Simulation summary

formula & case & theory & remark & result \\
\hline
wurtzite Al₀.₇₅Sc₀.₂₅N with 8.33% Ga on the cation sublattice & zero stress, single Al₃₂Sc₁₂Ga₄N₄₈ SQS, lowest-energy unconstrained switching path found, 48 f.u. reversed & r²SCAN+rVV10 & not checked against measurements & switching barrier Eb 75.2 meV per formula unit \\
polar orthorhombic (Pca21) ZrO2 with Sr on 3.12% of the cation sites and compensating vacancies on 1.56% of the O sites & (111) film at -1% biaxial strain, one quasi-random Zr31SrO63 cell, uniform polarization reversal with oxygen crossing the cation planes, through Pbcm & HSE06 on r²SCAN+rVV10 geometries & not checked against measurements & switching barrier Eb 153.3 meV per formula unit \\
polar orthorhombic (Pca21) ZrO2 with Al on 6.25% of the cation sites, Ge on 3.12% of the cation sites and compensating vacancies on 1.56% of the O sites & stress-free, one quasi-random Zr29Al2GeO63 cell, lowest unconstrained path found for polarization reversal in 32 formula units & DFT (r2SCAN) & not checked against measurements; the polar phase is strongly distorted; may be too low & switching barrier Eb 82.9 meV per formula unit \\
wz-GaN:Ca,Ta with 8.33% Ca and 4.17% Ta as percentages of all cation sites & unstressed, one Ga₄₂Ca₄Ta₂N₄₈ SQS, uniform polarity inversion across the flat-layer hexagonal state & DFT-PBEsol & not checked against measurements & switching barrier Eb 351.8 meV per formula unit; energy offset of the reversed-polarization state from the starting state, without dopant migration 3.5 meV per formula unit; spontaneous polarization Ps (half the switched charge along c) 126.5 μC/cm2 \\
wurtzite GaN with 8.33% Gd on the cation sublattice & unstressed, one Ga₄₄Gd₄N₄₈ SQS, uniform polarity inversion across the flat-layer hexagonal state & DFT-PBEsol & not checked against measurements & switching barrier Eb 397.6 meV per formula unit; energy offset of the reversed-polarization state from the starting state, without dopant migration 0.4 meV per formula unit \\
lanthanum- and gallium-doped Pca2_1 Hf₀.₅Zr₀.₅O₂ with the two dopants on 3.12% and 3.12% of the cation sites respectively and 1.56% of the O sites vacant for charge compensation & fully relaxed, one Hf₁₅Zr₁₅LaGaO₆₃ SQS, uniform switching through the tetragonal P4_2/nmc structure & HSE06 on r²SCAN+rVV10 geometries & not checked against measurements; the tetragonal structure is distorted & switching barrier Eb 39.7 meV per formula unit \\
wurtzite GaN with 50% Sc on the cation sublattice & unstressed, one Ga₂₄Sc₂₄N₄₈ SQS, uniform polarity inversion across the flat-layer hexagonal state & DFT-PBEsol & not checked against measurements & switching barrier Eb 64.3 meV per formula unit; energy offset of the reversed-polarization state from the starting state, without dopant migration 1.5 meV per formula unit \\
polar orthorhombic (Pca21) ZrO₂ with Be on 6.25% of the cation sites and compensating vacancies on 3.12% of the O sites & zero stress, single Zr₃₀Be₂O₆₂ SQS, lowest-energy unconstrained switching path found, 32 f.u. reversed & HSE06 on r²SCAN+rVV10 geometries & not checked against measurements & switching barrier Eb 46.1 meV per formula unit \\